Computed values

Formula	Case	Functional	Breaking Sn–C bond length [Å]	Order of the breaking tin-carbon bond from Mayer analysis	Breaking H–Cl bond length [Å]	Order of the breaking hydrogen-chlorine bond from Mayer analysis	Incipient Sn–Cl bond distance [Å]	MBO(Sn···Cl) for the bond being formed
Sn(CH3)2Cl2 + HCl → Sn(CH3)Cl3 + CH4 protolysis transition state in the gas phase	on the singlet surface	ωB97X-D3(BJ)	2.29	0.68	1.63	0.42	2.75	0.44